Computed values

AgZn2AlSe4 in I-42m, tetragonal, Zn antisite on the Al site by r²SCAN with HSE06 band edges => transition level above valence band (+1/0) 0.02 eV, transition level below conduction band (+1/0) 2.19 eV, transition level above valence band (0/-1) 0.20 eV, transition level below conduction band (0/-1) 2.01 eV
B-Ta2O5, Mo in an interstitial position by r²SCAN with HSE06 band edges => transition level above valence band (+6/+5) 2.00 eV, transition level below conduction band (+6/+5) 2.69 eV, transition level above valence band (+3/+2) 3.30 eV, transition level below conduction band (+3/+2) 1.40 eV, transition level above valence band (+2/+1) 3.35 eV, transition level below conduction band (+2/+1) 1.35 eV